DFT results

LDA run on CuGaI₄ [C2/m], isolated sheet, 3 layers finished: cleavage energy = 0.15 J m-2